Simulation summary

- 1T-PtS2, vanadium-for-platinum substitution, doped with 16.7% vanadium: GAM largest on-site spin moment 1.626 μB